Computed values

Task: estimate the DFT-r2SCAN result for ZnCaSbH (P3m1).
Answer: mean electronic relative permittivity 10.49 and long-wavelength refractive index (mean over directions) 3.239